Simulation summary

At the DFT-r2SCAN level, Mg2InGe (space group P21/m) shows an imaginary dielectric function ε_2 (interband only) at 3 eV of 17 and an imaginary dielectric function ε_2 (interband only) at 5 eV of 3.8.